First-principles data

Task: estimate the DFT-PBEsol result for Mn migration by the interstitial mechanism in zinc-blende GaAs (F-43m) (path: the lowest for long-range travel, charge +2) (remark: the same calculation in r2SCAN missed its lab check).
Answer: migration volume (positive if pressure raises the barrier) 4.1 Å³, slope of the migration barrier with tensile biaxial strain in the (001) plane -20 meV/%, slope of the migration barrier with tensile strain under uniaxial stress along [110] (minimum over orientations) -13 meV/% and slope of the migration barrier with tensile strain under uniaxial stress along [110] (maximum over orientations) -6 meV/%

Q: What does DD-PBE0 on r2SCAN geometries give for interstitial Al in amorphous LaAlO3 (total charge +3, E_F halfway between the band edges, sample mean over cells with the metal at each cell's lowest-energy site) (remark: not checked against measurements; a learned potential made the glass)?
A: The solution energy (against a free Al atom) is -7.44 eV.

Task: estimate the DFT-r2SCAN result for a Zn atom (bonded to 4 O at 1.95 to 2.06 Å) in a-InGaZnO (In:Ga:Zn = 1:1:2) (melt-quench model no. 4, without defects) (remark: such values missed their lab check; a learned potential made the glass).
Answer: quadrupole coupling C_Q of ⁶⁷Zn -12.7 MHz and field-gradient asymmetry η 0.37

Q: What does r2SCAN+rVV10//rev-vdW-DF2 give for the surface reaction Al(C2H5)2Cl_ads → Al(C2H5)2_ads + Cl_ads on RhAl(110), Al/Rh termination (remark: this method puts whole depositions too far uphill)?
A: The reaction energy (each species adsorbed separately) is -0.02 eV.